Computed values

Q: What does DFT (LDA) give for AlGa3TeSeS2 [P1] (P1 order with 50% unlike pairs) (remark: doubtful: it includes the strain energy of another functional's geometry)?
A: The energy relative to the Cm order is 14.53 meV/atom.